First-principles data

At the r²SCAN level, Gd(OH)Se (space group P2$_1$/m) shows a field gradient Vzz (Gd) of 9.02 ×10²¹ V/m², a field gradient's asymmetry (Gd) of 0.26, a quadrupole coupling size (Gd) of 277 MHz, a highest NQR line (Gd) of 140 MHz, a field gradient Vzz (O) of 11.0 ×10²¹ V/m² and a field gradient's asymmetry (O) of 0.03.

According to r2SCAN+rVV10, C$_{10}$H$_{18}$N$_8$S$_2$ (space group C2/c) has a field gradient Vzz (S) of -23.1 ×10²¹ V/m², a field gradient's asymmetry (S) of 0.85, a quadrupole coupling size (S) of 38.8 MHz and a highest NQR line (S) of 21.6 MHz.